polar o-HfO2 co-doped on the cation sublattice with Y (6.25%) and W (3.12%), zero stress, single Hf29Y2WO64 SQS, homogeneous polarization switching via the tetragonal phase / HSE06 on r2SCAN+rVV10 geometries (remark: not checked against measurements) / polarisation switching barrier 58.5 meV per formula unit
CCCHCC adsorbed on Al/Co-terminated CoAl(110) precovered with 3.3 I per nm², 0.91 nm² cell / rev-vdW-DF2 (remark: this method missed its lab check on clean surfaces) / formation energy w.r.t. CH4(g) + H2(g) 7.81 eV / shift in adsorption energy vs. the clean surface (positive if weaker) 0.87 eV
bare Ru(0001), band of the C-O stretch of O bonded to C and Ru (one mode per cell) at the reacting site after the step CoCp(CO)2 → Co(C5H5)(CO)* + CO*, 1.0 nm² cell / DFT (PBEsol) (remark: not checked against measurements; the product may have lower forms) / IR intensity per cell from the dynamic dipole normal to the surface 10 km/mol
BPSG with an atomic ratio B:P:Si = 3:2:14 (modeled as Si28B6P4O75), reaction P=O + H2 → P(H)-OH of one molecule with one P=O bond, selected typical bond: 1.45 Å, bonds from target P to O: 1.45, 1.56, 1.56 and 1.58 Å, coordination of the double-bond O: 1 P / r2SCAN on r2SCAN+rVV10 geometries (remark: the same calculation in r2SCAN+rVV10 missed its lab check on reaction energies; the glass is a bond-switching model) / product-state energy with the free molecule plus empty glass as the zero of energy (negative = more stable) 0.82 eV
AlP (space group F-43m) doped with C to 1.5×10²¹ cm⁻³ (6.25% substitution of P), regularly spaced neutral dopants, constrained to the pristine r2SCAN cell, no SO coupling / TASK on r2SCAN geometries (remark: the same calculation in HSE06 missed its lab check) / theoretical carrier-induced bandgap shift at matched hole density (undoped host, uniform neutralising background) 0.060 eV / conductivity effective mass of the undoped host with an equal hole concentration in jellium 0.658 m_e / bare plasma energy of the undoped host with the same number of holes in jellium 1.78 eV
rutile (titanium(IV) oxide), Ni dopant on a Ti site (NiTi), spin-polarized, total moment 1 μB at charge state -1 and 2 μB at charge state -2 / HISS (remark: depends on the cell's size; the host also self-traps holes; such values missed their lab check) / vertical optical transition energy for hole ionization at q = -1 2.45 eV
the reaction Ni(CH2CHCH2)(Cp)* → Ni(CH2CCH2)(Cp)* + H* on Ni-terminated δ-Ni2Si(100) (axes b < a < c) precovered with 3.8 Cl per nm², 1.05 nm² cell / RPBE//rev-vdW-DF2 (remark: the layer rearranges into a higher form than its reference, and a lower one may exist) / E_TS relative to the gas-phase reactant 1.57 eV / ΔE_TS relative to the clean surface (gas-phase reference for both) 1.18 eV
HfZrO4 in Pc, La on Hf's site next to La on Zr's site, polar orthorhombic phase, Hf and Zr in alternate (001) planes, charge -1, spin 1/2, about C1 symmetry, nucleus: O with 2 Hf at 2.14 to 2.21 Å, 1 O at 2.26 Å and 1 Zr at 2.26 Å, with the most spin / r2SCAN on HSE06 geometries (remark: this charge is never the stable one; the defect's images may have set the spin's place; in a test radical the isotropic part was over 25% off the all-electron value) / isotropic ¹⁷O HFCC -83.6 MHz / ¹⁷O anisotropic HFCC A_aniso (A∥ = A_iso + 2A_aniso) -82.0 MHz